Within transition-state theory on r2SCAN+rVV10, the reaction PhPO3H2 → C6H6O3P* + H* (by C-H scission; PhPO3H2 = phenylphosphonic acid) on clean Mo(110) (in-plane cell area 1.12 nm², pressure of the gas 10 Pa) (remark: this method missed its lab check on sticking probabilities; assumes that the H is carried off; with estimated vibrations) is found to have a base-10 logarithm of the per-site net rate in s⁻¹ at 150 °C, assuming no competing reactions of 3.3, a base-10 logarithm of the per-site net rate in s⁻¹ at 250 °C, assuming no competing reactions of 4.2, a base-10 logarithm of the per-site net rate in s⁻¹ at 350 °C, assuming no competing reactions of 4.2 and a base-10 logarithm of the per-site net rate in s⁻¹ at 450 °C, assuming no competing reactions of 4.2.
Within transition-state theory on r2SCAN+rVV10, the reaction [C2H3O2]* + Ru(cymene)(chd) → [C2H3O2]Ru(cymene)* + chd (Ru(cymene)(chd) = (1,3-cyclohexadiene)(p-cymene)ruthenium) at a full inhibitor layer of acetic acid (bound by AcOH → C2H3O2* + ½ H2; 7.6 per nm²), less one molecule per cell, on bare Ru(0001) (1.57 nm² cell, gas at 10 Pa) (remark: not checked against measurements; a spectator ligand has slipped on or left its metal; an unconfirmed saddle; with estimated vibrations) is found to have a log10(A / s⁻¹) for the reaction from the adsorbed state at 250 °C of 12.3 and a log k (base 10, k in s⁻¹) for the surface reaction from the adsorbed state at 250 °C of -11.5.